Calculated properties

[DFT-r2SCAN] YbMgCd2 [Fm-3m]: unscreened Drude plasma frequency ħω_p = 4.53 eV, lowest plasmon energy = 10.23 eV, −ε1/ε2 at 633 nm = 0.27, fraction of incident sunlight absorbed by an opaque specimen = 32 %, visible transmittance T_vis at a film thickness of 10 nm = 27 %, mean ε2 over 800–2500 nm (interband only, no Drude term) = 51